{"formula": "the aqueous equilibrium [Zn(C6H4O2)(H2O)4] + C6H4O2²⁻ ⇌ [Zn(C6H4O2)2]²⁻ + 4 H2O", "case": "ligand, in any protonation state: catecholate", "xc": "r2SCAN-D4/SMD//B3LYP-D4 with no outer waters", "remark": "the same calculation in ωB97M-V/SMD missed its lab check; the method's mean absolute error on like measurements is 8.8 log units", "log10 of the binding constant at 25 °C": 22.1}
{"formula": "ligand substitution in water (C2H6O7P2²⁻ + [Bi(H2O)8]³⁺ ⇌ [Bi(C2H6O7P2)(H2O)6]⁺ + 2 H2O)", "case": "ligand, in any protonation state: 1-hydroxyethane-1,1-diphosphonate", "xc": "PBE0-D3(BJ)/SMD//B3LYP-D4 with no outer waters", "remark": "the same calculation in ωB97M-V/SMD missed its lab check; the method's mean absolute error on like measurements is 8.8 log units", "log10 of the binding constant at 25 °C": 19.8}
{"formula": "the aqueous equilibrium [ZrCl3(H2O)4]⁺ + Cl⁻ ⇌ [ZrCl4(H2O)2] + 2 H2O", "xc": "PBE0-D3(BJ)/SMD//B3LYP-D4 with 12 explicit outer waters", "remark": "the same calculation in ωB97M-V/SMD missed its lab check; the method's mean absolute error on like measurements is 2.2 log units", "log10 of the binding constant at 25 °C": -2.8}
{"formula": "aqueous-phase reaction [Cu(NH3)3(H2O)2]²⁺ + NH3 → [Cu(NH3)4(H2O)2]²⁺", "xc": "ωB97M-V/C-PCM//B3LYP-D4 with no outer waters", "remark": "the same calculation in ωB97M-V/SMD missed its lab check", "log10 of the binding constant at 25 °C": 5.5}
{"formula": "reaction [Ru(H2O)6]³⁺ + C2H4N4 ⇌ [Ru(C2H4N4)(H2O)5]³⁺ + H2O in aqueous solution", "case": "ligand, in any protonation state: 3-amino-1,2,4-triazole", "xc": "ωB97M-V/SMD//B3LYP-D4 with no outer waters", "remark": "this method missed its lab check; the method's mean absolute error on like measurements is 8.1 log units", "log10 of the binding constant at 25 °C": 11.1, "standard Gibbs energy of reaction at 25 °C [kJ/mol]": -63.6}
{"formula": "the aqueous equilibrium [Ca(H2O)8]²⁺ + C6H5O7³⁻ ⇌ [Ca(C6H5O7)(H2O)5]⁻ + 3 H2O", "case": "ligand, in any protonation state: citrate", "xc": "r2SCAN-D4/SMD//B3LYP-D4 with 12 explicit outer waters", "remark": "the same calculation in ωB97M-V/SMD missed its lab check; the method's mean absolute error on like measurements is 1.9 log units", "log10 of the binding constant at 25 °C": 10.8}
{"formula": "substitution of NCS⁻ for H2O in aqueous [In(H2O)6]³⁺ to form [In(NCS)(H2O)5]²⁺", "case": "ligand, in any protonation state: thiocyanate", "xc": "ωB97M-V/SMD//B3LYP-D4 with no outer waters", "remark": "this method missed its lab check; the method's mean absolute error on like measurements is 8.1 log units", "log10 of the binding constant at 25 °C": 8.9, "standard Gibbs energy of reaction at 25 °C [kJ/mol]": -50.9}
{"formula": "[Zn(H2O)6]^2+ + C2H3N3 <=> [Zn(C2H3N3)(H2O)5]^2+ + H2O (aqueous)", "case": "ligand, in any protonation state: 1,2,4-triazole", "xc": "ωB97M-V/SMD//B3LYP-D4 with 12 explicit outer waters plus a DLPNO-CCSD(T) correction found without them", "remark": "the same calculation in ωB97M-V/SMD missed its lab check; the method's mean absolute error on like measurements is 2.3 log units", "log10 of the binding constant at 25 °C": 4.0}
{"formula": "aqueous equilibrium [Ni(SO4)(H2O)5] + SO4²⁻ ⇌ [Ni(SO4)2(H2O)4]²⁻ + H2O", "case": "ligand, in any protonation state: sulfate", "xc": "r2SCAN-D4/SMD//B3LYP-D4 with no outer waters", "remark": "the same calculation in ωB97M-V/SMD missed its lab check; the method's mean absolute error on like measurements is 8.8 log units", "log10 of the binding constant at 25 °C": 8.6}
{"formula": "reaction [Co(H2O)6]³⁺ + C3H4N2 ⇌ [Co(C3H4N2)(H2O)5]³⁺ + H2O in aqueous solution", "case": "ligand, in any protonation state: imidazole", "xc": "PBE0-D3(BJ)/SMD//B3LYP-D4 with no outer waters", "remark": "the same calculation in ωB97M-V/SMD missed its lab check; the method's mean absolute error on like measurements is 8.8 log units; a ligand is largely a radical, so the oxidation state is only formal; a species may have a lower form", "log10 of the binding constant at 25 °C": 15.9}
{"formula": "reaction [Fe(H2O)6]³⁺ + C3H4N2 ⇌ [Fe(C3H4N2)(H2O)5]³⁺ + H2O in aqueous solution", "case": "ligand, in any protonation state: imidazole", "xc": "r2SCAN-D4/SMD//B3LYP-D4 with 12 explicit outer waters", "remark": "the same calculation in ωB97M-V/SMD missed its lab check; the method's mean absolute error on like measurements is 1.9 log units", "log10 of the binding constant at 25 °C": 3.0}
{"formula": "substitution of C2F3O2⁻ for H2O in aqueous [In(H2O)6]³⁺ to form [In(C2F3O2)(H2O)5]²⁺", "case": "ligand, in any protonation state: trifluoroacetate", "xc": "r2SCAN-D4/SMD//B3LYP-D4 with no outer waters", "remark": "the same calculation in ωB97M-V/SMD missed its lab check; the method's mean absolute error on like measurements is 8.8 log units", "log10 of the binding constant at 25 °C": 5.9}
{"formula": "aqueous-phase reaction [Pb(H2O)6]²⁺ + C2H7NO → [Pb(C2H7NO)(H2O)3]²⁺ + 3 H2O", "case": "ligand, in any protonation state: ethanolamine", "xc": "ωB97M-V/SMD//B3LYP-D4 with 12 explicit outer waters", "remark": "this method missed its lab check; the method's mean absolute error on like measurements is 1.8 log units; a structure keeps a stray imaginary mode", "log10 of the binding constant at 25 °C": 3.3, "standard Gibbs energy of reaction at 25 °C [kJ/mol]": -18.8}
{"formula": "aqueous-phase reaction [Mn(H2O)6]²⁺ + C2H7NO → [Mn(C2H7NO)(H2O)4]²⁺ + 2 H2O", "case": "ligand, in any protonation state: ethanolamine", "xc": "r2SCAN-D4/SMD//B3LYP-D4 with 12 explicit outer waters", "remark": "the same calculation in ωB97M-V/SMD missed its lab check; the method's mean absolute error on like measurements is 1.9 log units; a structure keeps a stray imaginary mode", "log10 of the binding constant at 25 °C": 2.8}
{"formula": "reaction [In(H2O)6]³⁺ + N2H4 ⇌ [In(N2H5)(OH)(H2O)4]³⁺ + H2O in aqueous solution", "case": "ligand, in any protonation state: hydrazine", "xc": "r2SCAN-D4/SMD//B3LYP-D4 with 12 explicit outer waters", "remark": "the same calculation in ωB97M-V/SMD missed its lab check; the method's mean absolute error on like measurements is 1.9 log units", "log10 of the binding constant at 25 °C": 1.8}
{"formula": "substitution of C5H7O2⁻ for H2O in aqueous [Au(H2O)4]³⁺ to form [Au(C5H7O2)(H2O)3]²⁺", "case": "ligand, in any protonation state: acetylacetonate", "xc": "PBE0-D3(BJ)/SMD//B3LYP-D4 with 12 explicit outer waters", "remark": "the same calculation in ωB97M-V/SMD missed its lab check; the method's mean absolute error on like measurements is 2.2 log units", "log10 of the binding constant at 25 °C": 22.6}
{"formula": "substitution of C3H3N2⁻ for H2O in aqueous [In(H2O)6]³⁺ to form [In(C3H4N2)(OH)(H2O)4]²⁺", "case": "ligand, in any protonation state: imidazole", "xc": "r2SCAN-D4/SMD//B3LYP-D4 with no outer waters", "remark": "the same calculation in ωB97M-V/SMD missed its lab check; the method's mean absolute error on like measurements is 8.8 log units", "log10 of the binding constant at 25 °C": 24.7}
{"formula": "ligand substitution in water (C2H2O2S²⁻ + [Ru(H2O)6]³⁺ ⇌ [Ru(C2H2O2S)(H2O)4]⁺ + 2 H2O)", "case": "ligand, in any protonation state: thioglycolate", "xc": "r2SCAN-D4/SMD//B3LYP-D4 with 12 explicit outer waters", "remark": "the same calculation in ωB97M-V/SMD missed its lab check; the method's mean absolute error on like measurements is 1.9 log units", "log10 of the binding constant at 25 °C": 26.9}
{"formula": "reaction [In(H2O)6]³⁺ + C3H4N2 ⇌ [In(C3H4N2)(H2O)5]³⁺ + H2O in aqueous solution", "case": "ligand, in any protonation state: pyrazole", "xc": "LC-ωPBE-D3(BJ)/SMD//B3LYP-D4 with no outer waters", "remark": "the same calculation in ωB97M-V/SMD missed its lab check; the method's mean absolute error on like measurements is 8.8 log units; a structure keeps a stray imaginary mode", "log10 of the binding constant at 25 °C": 4.1}
{"formula": "aqueous binding of C2H2O2S²⁻ to [Co(H2O)6]²⁺ yielding [Co(C2H2O2S)(H2O)4] + 2 H2O", "case": "ligand, in any protonation state: thioglycolate", "xc": "r2SCAN-D4/SMD//B3LYP-D4 with 12 explicit outer waters", "remark": "the same calculation in ωB97M-V/SMD missed its lab check; the method's mean absolute error on like measurements is 1.9 log units", "log10 of the binding constant at 25 °C": 11.0}
{"formula": "ligand substitution in water (C3H2O4²⁻ + [Cr(H2O)6]³⁺ ⇌ [Cr(C3H2O4)(H2O)4]⁺ + 2 H2O)", "case": "ligand, in any protonation state: malonate", "xc": "r2SCAN-D4/SMD//B3LYP-D4 with no outer waters", "remark": "the same calculation in ωB97M-V/SMD missed its lab check; the method's mean absolute error on like measurements is 8.8 log units", "log10 of the binding constant at 25 °C": 28.9}
{"formula": "conversion of aqueous [Ni(H2O)6]²⁺ to [Ni(C2H4N4)(OH)(H2O)4]⁺ by uptake of C2H3N4⁻ and loss of H2O", "case": "ligand, in any protonation state: 3-amino-1,2,4-triazole", "xc": "r2SCAN-D4/SMD//B3LYP-D4 with 12 explicit outer waters", "remark": "the same calculation in ωB97M-V/SMD missed its lab check; the method's mean absolute error on like measurements is 1.9 log units", "log10 of the binding constant at 25 °C": 8.0}
{"formula": "the aqueous equilibrium [Ru(H2O)6]²⁺ + C2H3N3 ⇌ [Ru(C2H3N3)(H2O)5]²⁺ + H2O", "case": "ligand, in any protonation state: 1,2,4-triazole", "xc": "LC-ωPBE-D3(BJ)/SMD//B3LYP-D4 with no outer waters", "remark": "the same calculation in ωB97M-V/SMD missed its lab check; the method's mean absolute error on like measurements is 8.8 log units", "log10 of the binding constant at 25 °C": 8.7}
{"formula": "aqueous equilibrium [TeCl5]⁻ + Cl⁻ ⇌ [TeCl6]²⁻", "xc": "ωB97M-V/SMD//B3LYP-D4 with 12 explicit outer waters plus a DLPNO-CCSD(T) correction found without them", "remark": "the same calculation in ωB97M-V/SMD missed its lab check; the method's mean absolute error on like measurements is 2.3 log units", "log10 of the binding constant at 25 °C": 1.0}
{"formula": "reaction [Sc(H2O)7]³⁺ + NH2OH ⇌ [Sc(NH2OH)(H2O)6]³⁺ + H2O in aqueous solution", "case": "ligand, in any protonation state: hydroxylamine", "xc": "r2SCAN-D4/SMD//B3LYP-D4 with 12 explicit outer waters", "remark": "the same calculation in ωB97M-V/SMD missed its lab check; the method's mean absolute error on like measurements is 1.9 log units; a structure keeps a stray imaginary mode", "log10 of the binding constant at 25 °C": 6.7}
{"formula": "ligand exchange [Al(H2O)6]³⁺ + F⁻ → [AlF(H2O)5]²⁺ + H2O in water", "xc": "PBE0-D3(BJ)/SMD//B3LYP-D4 with no outer waters", "remark": "the same calculation in ωB97M-V/SMD missed its lab check; the method's mean absolute error on like measurements is 8.8 log units", "log10 of the binding constant at 25 °C": 25.7}
{"formula": "reaction [Ru(H2O)6]³⁺ + C5H10NO2S⁻ ⇌ [Ru(C5H10NO2S)(H2O)3]²⁺ + 3 H2O in aqueous solution", "case": "ligand, in any protonation state: L-methioninate", "xc": "LC-ωPBE-D3(BJ)/SMD//B3LYP-D4 with no outer waters", "remark": "the same calculation in ωB97M-V/SMD missed its lab check; the method's mean absolute error on like measurements is 8.8 log units", "log10 of the binding constant at 25 °C": 40.8}
{"formula": "the aqueous equilibrium [Pb(H2O)6]²⁺ + C3H4N2 ⇌ [Pb(C3H4N2)(H2O)3]²⁺ + 3 H2O", "case": "ligand, in any protonation state: imidazole", "xc": "DLPNO-CCSD(T)/CBS//B3LYP-D4 plus ωB97M-V/SMD solvation with no outer waters", "remark": "the same calculation in ωB97M-V/SMD missed its lab check; the method's mean absolute error on like measurements is 9.5 log units", "log10 of the binding constant at 25 °C": 4.6}
{"formula": "[Co(H2O)6]^2+ + C3H3NS <=> [Co(C3H3NS)(H2O)5]^2+ + H2O (aqueous)", "case": "ligand, in any protonation state: thiazole", "xc": "r2SCAN-D4/SMD//B3LYP-D4 with 12 explicit outer waters", "remark": "the same calculation in ωB97M-V/SMD missed its lab check; the method's mean absolute error on like measurements is 1.9 log units", "log10 of the binding constant at 25 °C": 4.6}
{"formula": "substitution of C2F3O2⁻ for H2O in aqueous [Ga(H2O)6]³⁺ to form [Ga(C2F3O2)(H2O)5]²⁺", "case": "ligand, in any protonation state: trifluoroacetate", "xc": "DLPNO-CCSD(T)/CBS//B3LYP-D4 plus ωB97M-V/SMD solvation with no outer waters", "remark": "the same calculation in ωB97M-V/SMD missed its lab check; the method's mean absolute error on like measurements is 9.5 log units", "log10 of the binding constant at 25 °C": 7.2}
{"formula": "the aqueous equilibrium [Cu(H2O)6]²⁺ + C3H5NO2S²⁻ ⇌ [Cu(C3H5NO2S)(H2O)3] + 3 H2O", "case": "ligand, in any protonation state: L-cysteinate", "xc": "PBE0-D3(BJ)/SMD//B3LYP-D4 with no outer waters", "remark": "the same calculation in ωB97M-V/SMD missed its lab check; the method's mean absolute error on like measurements is 8.8 log units", "log10 of the binding constant at 25 °C": 36.8}
{"formula": "aqueous-phase reaction [Pb(H2O)6]²⁺ + C6H5N3 → [Pb(C6H5N3)(H2O)4]²⁺ + 2 H2O", "case": "ligand, in any protonation state: benzotriazole", "xc": "ωB97M-V/SMD//B3LYP-D4 with 12 explicit outer waters", "remark": "this method missed its lab check; the method's mean absolute error on like measurements is 1.8 log units", "log10 of the binding constant at 25 °C": 0.9, "standard Gibbs energy of reaction at 25 °C [kJ/mol]": -5.2}